First-principles data

compound; symmetry; functional; heat of formation [eV/atom]
Pd₇AuAs₂; I4/mmm; r2SCAN meta-GGA; -0.29
YCu₆Ge₂; P4/mmm; r2SCAN meta-GGA; -0.25
Sc₄SiTe₃; P2/c; r2SCAN+rVV10; -1.25
discandium carbide; P3̄m1; r2SCAN meta-GGA; -0.55
Mo2Ga2C; P63/mmc; r2SCAN meta-GGA; -0.15
hafnium digermanide; Cmcm; r2SCAN meta-GGA; -0.49
CaPtGa; Pnma; r2SCAN meta-GGA; -0.99
Ti₂TaC₂; C2/c; r2SCAN meta-GGA; -0.81